First-principles data

formula; symmetry; system; theory; remark; isotropic ¹⁴N hyperfine coupling a [MHz]; axial ¹⁴N hyperfine coupling b (A∥ = a + 2b) [MHz]
wurtzite AlN; P63mc; Ca on Al's site next to interstitial H, charge -1, spin 1/2, about Cs symmetry, nucleus: N with 4 Al at 1.88 to 1.92 Å, 2.16 Å from the atom with the most spin; r2SCAN on HSE06 geometries; "this charge is never the stable one; in a test radical the isotropic part was over 25% off the all-electron value"; 10.9; 2.80